First-principles data

Task: estimate the GGA-PBEsol result for orthorhombic WHfS4 (Cmmm, #65).
Answer: volume 20 Å³/atom

Q: What does GGA-PBEsol give for monoclinic LaLuO3 (P21/m, #11) (-1.2% biaxial strain in the (100) plane)?
A: The volume is 14 Å³/atom.